Computed values

## CdSnTe4Zn2 (I-4, #82), In_Cd, 1/4 substitution
DFT (LDA) results
remark: doubtful
net spin moment of the cell: 0.490 μB
largest spin moment on one atom: 0.137 μB